Computed values

* amorphous Si3N4 with 4.3 NH2 and 4.3 NH per nm², reaction [C6H4N3]* + HfCp(NMe2)3 → NMe2* + [C6H4N3]Hf(C5H5)(NMe2)2 (HfCp(NMe2)3 = (cyclopentadienyl)tris(dimethylamido)hafnium) at a full inhibitor layer of benzotriazole (bound by benzotriazole + NH2* → C6H4N3* + NH3; 3.4 per nm²), less one molecule per cell,, 1.16 nm² cell: r2SCAN+rVV10 (remark: one patch of a glass that a learned potential made; the slab has a lower form) reacting Hf-N distance at the transition state (shorter of two) 2.27 Å, reacting Hf-N distance at the transition state (longer of two) 3.28 Å, reacting N-Si distance at the transition state (shorter of two) 1.97 Å, reacting N-Si distance at the transition state (longer of two) 2.47 Å
* amorphous InGaZnO4 film surface with an areal OH density of 6.9/nm², reaction [C6H6N]* + HfCl4 → Cl* + [C6H6N]HfCl3 at a full inhibitor layer of aniline (bound by aniline + OH* → C6H6N* + H2O; 4.3 per nm²), lateral cell area: 1.16 nm²: r2SCAN+rVV10 (remark: one patch of a glass that a learned potential made; the slab has a lower form) reacting Hf-N distance at the transition state 2.97 Å, reacting Cl-Ga distance at the transition state 3.61 Å, reacting Hf-Cl distance at the transition state 2.38 Å, reacting N-Ga distance at the transition state 1.94 Å
* clean ruthenium (0001) surface, reaction HfCp(NMe2)3 → Hf(C5H5)(NMe2)2* + NMe2* (HfCp(NMe2)3 = (cyclopentadienyl)tris(dimethylamido)hafnium) at a full inhibitor layer of pyridine (bound by pyridine → pyridine*; 2.5 per nm²), lateral cell area: 1.57 nm²: r2SCAN+rVV10 (remark: the inhibitors move aside, over an unknown barrier) reacting Hf-N distance at the transition state 2.31 Å, reacting N-Ru distance at the transition state 3.01 Å
* clean tungsten (110) surface, reaction [C3H8N]* + HfCp(NMe2)3 → NMe2* + [C3H8N]Hf(C5H5)(NMe2)2* (HfCp(NMe2)3 = (cyclopentadienyl)tris(dimethylamido)hafnium) at a full inhibitor layer of trimethylamine (bound by NMe3 → C3H8N* + ½ H2; 3.4 per nm²), less one molecule per cell,, lateral cell area: 1.48 nm²: r2SCAN+rVV10 reacting Hf-N distance at the transition state (shorter of two) 2.54 Å, reacting Hf-N distance at the transition state (longer of two) 3.30 Å, reacting N-W distance at the transition state 2.10 Å
* clean cobalt (0001) surface, reaction [C5H14NSi]* + HfCl4 → Cl* + [C5H14NSi]HfCl3* at a full inhibitor layer of (dimethylamino)trimethylsilane (bound by SiMe3(NMe2) → SiC5H14N* + ½ H2; 2.0 per nm²), lateral cell area: 1.47 nm²: r2SCAN+rVV10 reacting Hf-N distance at the transition state 2.28 Å, reacting Hf-Cl distance at the transition state 3.14 Å, reacting Cl-Co distance at the transition state 2.36 Å
* clean copper (111) surface, reaction HfCp(NMe2)3 → Hf(C5H5)(NMe2)2* + NMe2* (HfCp(NMe2)3 = (cyclopentadienyl)tris(dimethylamido)hafnium) at a full inhibitor layer of pyrrole (bound by pyrrole → C4H4N* + ½ H2; 4.0 per nm²), lateral cell area: 1.48 nm²: r2SCAN+rVV10 (remark: an unconfirmed saddle; the inhibitors move aside, over an unknown barrier) reacting Hf-N distance at the transition state 2.64 Å, reacting Hf-Cu distance at the transition state 4.85 Å, reacting N-Cu distance at the transition state 2.57 Å
* bare C54-TiSi2(001) slab, reaction Hf(NMe2)4 → Hf(NMe2)3* + NMe2* (Hf(NMe2)4 = tetrakis(dimethylamido)hafnium) at a full inhibitor layer of trimethoxy(propyl)silane (bound by Si(nPr)(OMe)3 → SiC5H13O2* + CH3O*; 1.3 per nm²), less one molecule per cell,, lateral cell area: 1.57 nm²: r2SCAN+rVV10 (remark: the slab has a lower form) reacting Hf-N distance at the transition state 3.05 Å, reacting Hf-Si distance at the transition state 2.59 Å, reacting N-Si distance at the transition state 3.47 Å
* clean molybdenum (110) surface, reaction [C5H4N]* + HfCl4 → Cl* + [C5H4N]HfCl3* at a full inhibitor layer of pyridine (bound by pyridine → C5H4N* + ½ H2; 4.6 per nm²), lateral cell area: 1.54 nm²: r2SCAN+rVV10 reacting Hf-N distance at the transition state 2.77 Å, reacting Hf-Cl distance at the transition state 4.95 Å, reacting Cl-Mo distance at the transition state 3.32 Å, reacting N-Mo distance at the transition state 2.13 Å